DFT results

When Br adsorbed on clean Al(100), coverage 9.4 nm⁻² (1.27 nm² cell) is calculated with r2SCAN+rVV10 (remark: a rebuilt layer, which a real surface needn't reach), the initial mean Bader charge on lifted surface Al with 4 bonds to added Br is 0.00 e and the mean q$_{Bader}$(Al) after modification, lifted surface Al bonded to 4 added Br atoms is 2.37 e. We ran r2SCAN+rVV10 on initially bare NiSi(010), in the setting Pnma, whose b is the shortest axis, after adsorbing 14.2 O per nm² (1.13 nm² cell) (remark: a rebuilt layer, which a real surface needn't reach; the starting surface has a lower form) and found that its initial mean Bader charge of surface Si later bonded to 3 added O is 0.28 e, its final-state mean Bader charge of surface silicon bonded to 3 added O is 2.57 e, its initial mean bond distance to back-bonded Ni neighbors, intact bonds, for surface Si that takes up 3 added O is 2.335 Å and its mean Si–Ni back-bond length after modification, intact back bonds of surface Si bonded to 3 added O is 2.586 Å. We ran r2SCAN+rVV10 on initially bare Ge(100), with buckled dimers (p(2×2)), after adsorbing 7.8 Cl per nm² (1.28 nm² cell) (remark: a rebuilt layer, which a real surface needn't reach) and found that its initial mean Bader charge of surface Ge later bonded to 1 added Cl is 0.01 e, its final-state mean Bader charge of surface germanium bonded to 1 added Cl is 0.43 e, its average backbond length to Ge before the modification for surface Ge bound to 1 of the added Cl (intact backbonds only) is 2.490 Å and its average backbond length to Ge after the modification for surface Ge bound to 1 of the added Cl (intact backbonds only) is 2.483 Å. We ran r2SCAN+rVV10 on a structurally rearranged, initially clean (001) face of monoclinic ZrO$_{2}$ that has adsorbed 2.8 HF molecules per square nanometer (1.07 nm² cell) (remark: a rebuilt layer, which a real surface needn't reach) and found that its initial mean Bader charge of surface O later bonded to 1 added H is -1.26 e, its final-state mean Bader charge of surface oxygen bonded to 1 added H is -1.30 e, its initial mean bond distance to back-bonded Zr neighbors, intact bonds, for surface O that takes up 1 added H is 1.978 Å and its mean O–Zr back-bond length after modification, intact back bonds of surface O bonded to 1 added H is 2.192 Å. When initially bare Ta(110), after adsorbing 19.6 Cl per nm² (0.92 nm² cell) is calculated with r2SCAN+rVV10 (remark: a rebuilt layer, which a real surface needn't reach), the initial mean Bader charge on lifted surface Ta with 6 bonds to added Cl is -0.12 e and the mean q$_{Bader}$(Ta) after modification, lifted surface Ta bonded to 6 added Cl atoms is 2.51 e. When hydroxylated α-Al2O3(1-102), with 4.1 terminal OH and 4.1 bridging OH per nm², after replacing 5.8 OH per nm² by F (1.22 nm² cell) is calculated with r2SCAN+rVV10 (remark: a rebuilt layer, which a real surface needn't reach; the starting surface has a lower form), the initial mean Bader charge of surface Al later bonded to 1 added F is 2.59 e, the final-state mean Bader charge of surface aluminum bonded to 1 added F is 2.60 e, the initial mean bond distance to back-bonded O neighbors, intact bonds, for surface Al that takes up 1 added F is 1.922 Å and the mean Al–O back-bond length after modification, intact back bonds of surface Al bonded to 1 added F is 1.880 Å. We ran r2SCAN+rVV10 on initially clean NbN(100) with 10.3 nm⁻² of N replaced, each by 3 F (0.78 nm² cell) (remark: a rebuilt layer, which a real surface needn't reach; the slab may be too thin) and found that its initial mean Bader charge of surface Nb later bonded to 1 added F is 1.86 e, its final-state mean Bader charge of surface niobium bonded to 1 added F is 2.03 e, its initial mean bond distance to back-bonded N neighbors, intact bonds, for surface Nb that takes up 1 added F is 2.203 Å and its mean Nb–N back-bond length after modification, intact back bonds of surface Nb bonded to 1 added F is 2.193 Å. When initially bare α-MoO3(010), after replacing 3.1 O per nm² by S (1.29 nm² cell) is calculated with r2SCAN+rVV10 (remark: the slab may be too thin), the initial mean Bader charge of surface Mo later bonded to 1 added S is 2.80 e, the final-state mean Bader charge of surface molybdenum bonded to 1 added S is 2.47 e, the initial mean bond distance to back-bonded O neighbors, intact bonds, for surface Mo that takes up 1 added S is 1.952 Å and the mean Mo–O back-bond length after modification, intact back bonds of surface Mo bonded to 1 added S is 1.950 Å.